Calculated properties

formula, symmetry, method, result
La2AgRuO6, Pnnm, DFT (r2SCAN), formation energy per atom -2.3 eV/atom
Cs2SrCl4, I4/mmm, r2SCAN+rVV10, net spin moment 0.0 μB per atom